DFT results

La8Mo8O35 (space group P-1); r2SCAN+U; calculated band gap E_g 1.36 eV
Sc₃₅KAs₂₈Te₁₄ (space group P-3); DFT-r2SCAN; bulk modulus B_0 23 GPa
Mo26Sn (space group Im-3m); DFT-r2SCAN; bulk modulus B_0 265 GPa
LaFeGe2 (space group P-1); DFT-r2SCAN; bulk modulus B_0 85 GPa